Simulation summary

1. AlInO₄Zn (Imma, no. 74): AM05 (remark: doubtful: it includes the strain energy of another functional's geometry) ZnAl₂O₄–ZnIn₂O₄ mixing energy (Fd3̄m endmembers as reference) 61.63 meV/atom
2. Zn2Al3InO8 (R-3m): AM05 (remark: doubtful: it includes the strain energy of another functional's geometry) ZnAl₂O₄–ZnIn₂O₄ mixing energy (Fd3̄m endmembers as reference) 44.70 meV/atom